First-principles data

According to DFT (r2SCAN), a (101)-oriented tetragonal Y3Co4B4N3 surface in I4/mmm (outermost layer a half layer of Y, subsurface Co, B, N and Y) has a surface energy of 2.6 J/m2.

According to r2SCAN with HSE06 band edges, a Li-for-Mg substitution (Li_Mg) in orthorhombic Mg2(BO3)F in Pnma (Wyckoff position 4c at (0.13, 0.25, 0.57)) (remark: further charges may be stable) has a luminescence band width at room temperature for capture of an electron by the defect with charge 0 of 0.89 eV.